a-Si3N4 with 4.3 NH2/nm² and 4.3 NH/nm², reaction N-H* + AlEt3 → N-AlEt2* + C2H6 (AlEt3 = triethylaluminium), cell footprint 1.16 nm², gas pressure set to 10 Pa by transition-state theory on ωB97M-V//r²SCAN+rVV10 (remark: r2SCAN+rVV10 missed its lab check on sticking probabilities; its edge-sharing tetrahedra may be unusually reactive; one patch of a glass that a learned potential made; the slab has a lower form) -> Arrhenius activation energy of the reaction from the adsorbed state (250 °C) 1.08 eV, log10 of the rate constant of the reaction from the adsorbed state in s⁻¹ (250 °C) 1.9, log10 of the reverse rate constant in s⁻¹ (250 °C) -0.4, log10 of the reaction probability per collision (250 °C) -0.7
methylated amorphous SiO2 (a model of SiOCH), with 2.8 Si-CH3 and 1.4 OH per nm², reaction OH* + CF3C2H4SH → C3H4F3S* + H2O, 1.45 nm² cell, gas at 10 Pa by transition-state theory on HSE06-D3(BJ)//r²SCAN+rVV10 (remark: r2SCAN+rVV10 missed its lab check on sticking probabilities; one patch of a glass that a learned potential made; the slab may have a lower form) -> Arrhenius activation energy of the reaction from the adsorbed state (250 °C) 1.63 eV, log10 of the rate constant of the reaction from the adsorbed state in s⁻¹ (250 °C) -3.9, log10 of the reverse rate constant in s⁻¹ (250 °C) 2.6, log10 of the reaction probability per collision (250 °C) -15.2
clean (0001) facet of Ru, reaction Hf(MeCp)2Me(OMe) → C14H19HfO* + H* (by C-H scission; Hf(MeCp)2Me(OMe) = methoxo(methyl)bis(methylcyclopentadienyl)hafnium) at a full inhibitor layer of 3-hexyne (bound by hexyne → C6H9* + ½ H2; 3.2 per nm²), cell footprint 1.57 nm², gas pressure set to 10 Pa by transition-state theory on r²SCAN+rVV10 (remark: not checked against measurements; with estimated vibrations) -> Arrhenius activation energy of the reaction from the adsorbed state (250 °C) 1.80 eV, log10 of the prefactor of the reaction from the adsorbed state in s⁻¹ (250 °C) 10.5, log10 of the rate constant of the reaction from the adsorbed state in s⁻¹ (250 °C) -6.9, log10 of the reaction probability per collision (250 °C) -19.6
a-HfO2 slab with 6.7 surface OH per nm², reaction Hf(NMe2)4 → HfC8H24N4(H)* (in which the surface's O-H bond parts, with what it took from the surface in brackets; Hf(NMe2)4 = tetrakis(dimethylamido)hafnium) at a full inhibitor layer of trimethoxy(phenyl)silane (bound by SiPh(OMe)3 + H* → SiC8H11O2* + CH4O; 2.5 per nm²), cell footprint 1.19 nm², gas pressure set to 10 Pa by transition-state theory on r²SCAN+rVV10 (remark: not checked against measurements; a surface atom is drawn up, over an unknown barrier; an unconfirmed saddle; one patch of a glass that a learned potential made; with estimated vibrations) -> Arrhenius activation energy of the reaction from the adsorbed state (250 °C) 1.62 eV, log10 of the prefactor of the reaction from the adsorbed state in s⁻¹ (250 °C) 9.9, log10 of the rate constant of the reaction from the adsorbed state in s⁻¹ (250 °C) -5.7, log10 of the forward rate per site in s⁻¹, ignoring the reverse reaction (250 °C) -15.9